Computed values

trigonal Ba2Al3InO8 [P3] was studied in PBEsol+D3(BJ) (remark: doubtful: the cell and its end members may not have kept one structure), where its mixing enthalpy with respect to P6322 BaAl2O4 and P6322 BaIn2O4 equals 11.36 meV atom⁻¹.
hexagonal BaAlInO4 [P63] was studied in r²SCAN (remark: doubtful: the cell and its end members may not have kept one structure), where its mixing enthalpy with respect to P6322 BaAl2O4 and P6322 BaIn2O4 equals -1.104 meV atom⁻¹.